r2SCAN+rVV10 gives hexagonal dysprosium (0001) deposited on orthorhombic gadolinium scandate (110) a d$_{min}$ (film–substrate) of 2.16 angstrom and an interfacial dipole energy of 0.49 eV.